DFT results

Crystal & Symmetry & Theory & Volume [Å³/atom] \\
\hline
rhombohedral In$_2$Ga$_4$AlP$_7$ & #160 & r²SCAN & 21.8 \\
trigonal In$_3$Ga$_4$BP$_8$ & #156 & PBEsol & 20.9 \\
trigonal SnGe$_2$STe$_2$ & #164 & r²SCAN & 25.8 \\
tetragonal MgBePb$_2$P$_4$ & #82 & PET-OMat-S (machine-learned potential) & 23.9 \\